Computed values

Formula & Symmetry & Method & Bulk modulus [GPa] \\
\hline
WMoO6 & P21 & r2SCAN+U & 42 \\